DFT results

At the DFT (PBEsol) level, Ga2CoY (space group Cmcm, #63) (compare: mixture) shows a volume in PBEsol of 16.69 Å³ per atom and a formation energy in PBEsol of -0.581 eV per atom.